compound  space group  case  method  remark  orientationally averaged effective hole mass (harmonic average) [mₑ]
AlIn2Cu3O6  P-3m1, no. 164  (10-10)-plane biaxial strain: -1%  PBEsol  doubtful  2.314